{"formula": "BaI2O6", "sg": "Cm", "xc": "optB86b-vdW", "magnetic moment [μB/atom]": 0.00}